Task: estimate the HSE06 result for Ag substituting for Cu (next to 8 Cu and 4 Rh) in RhNiCu6 (P4/mmm) (1 in 24).
Answer: energy of substitution 0.63 eV

Task: estimate the GGA-PBEsol result for a (11-20)-oriented surface of MgZn$_{2}$P$_{2}$ (P-3m1, no. 164) (3.9 Å film).
Answer: surface energy 0.78 J/m2

Q: What does r²SCAN give for a neutral Ra-site vacancy in RaThN$_{2}$ (P6$_{3}$/mmc, no. 194) (32-atom cell) (remark: doubtful: the moment doesn't fit the electron count, so bands are partly filled on this k-mesh)?
A: The net spin magnetic moment per cell is 1.899 μ_B and the largest atomic spin magnetic moment is 0.158 μ_B.

Q: What does MACE-MPA-0 (machine-learned potential) give for TiRh$_{3}$In$_{2}$ (Cmmm, no. 65)?
A: The average volume per atom is 16.5 Å³ per atom.

Q: What does PET-MAD-S 1.6 (machine-learned potential) give for Pd2GeSi (P4mm) (remark: without LO-TO splitting)?
A: The top zone-centre optical mode is 315 1/cm.

Q: What does HSE12s give for a (001)-oriented surface of PoSe$_{3}$ (Im-3m, no. 229) (11.7 Å film)?
A: The theoretical energy gap is 0.00 eV.

Q: What does HSE06 give for a (100)-oriented film of ordered Mn$_{2}$Ga$_{0.5}$Al$_{0.5}$ (about 8 Å thick ({110} on the underlying tetragonal axes), with Si for the outermost Al) (remark: doubtful)?
A: The work function is 4.34 eV.

Q: What does r²SCAN give for Hf3CoNi2Al3 (P-62m)?
A: The average volume per atom is 15.4 Å³ per atom.

Task: estimate the GGA-PBEsol result for Ag substituting for Au in Fr4AuBr3 (Cmmm) (1 in 4).
Answer: energy of substitution 0.77 eV

Task: estimate the HSE06 result for a (010)-oriented surface of Zr$_{2}$CoGe$_{2}$ (C2/m, no. 12) (3.9 Å film).
Answer: DOS near E$_{F}$ (about ±0.2 eV) 0.562 states/eV per atom

Task: estimate the GGA-PBEsol result for the (100) surface of TaNb6 (I4/mmm) (8.2 Å film).
Answer: DOS near E$_{F}$ (about ±0.2 eV) 0.971 states/eV per atom

Q: What does HSE06 give for S substituting for O (site 1 of 4) in monoclinic AlNbO4 (C2/m) (1 in 32)?
A: The theoretical widest gap in the density of states around E$_{F}$ is 4.092 eV and the theoretical HOMO-LUMO gap is 4.092 eV.